{"compound": "InGaZnO4 in the amorphous phase", "system": "O atom (neighbours Zn at 1.98 Å (which has 4 O), In at 2.11 Å (6 O), In at 2.14 Å (3 O), Zn at 2.22 Å (4 O); 3.5 Å from the defect) at an O vacancy holding one H (charge 0; as H on metal; the missing O was bonded to 1 In and 3 Zn; nearest metals In at 1.6 Å, Zn at 2.2 Å, Zn at 2.3 Å, Zn at 3.0 Å and In at 3.2 Å)", "method": "LAK on r2SCAN geometries", "remark": "not checked against measurements; a learned potential made the glass; it may ionize in a larger cell; this form is never the stable one in HSE06", "contact hyperfine parameter for O-17 [MHz]": -66.0, "oxygen-17 principal hyperfine parameter A of smallest magnitude [MHz]": -59.0, "¹⁷O hyperfine principal value (intermediate in magnitude) [MHz]": -59.0, "principal ¹⁷O hyperfine coupling constant of largest magnitude [MHz]": -80.0}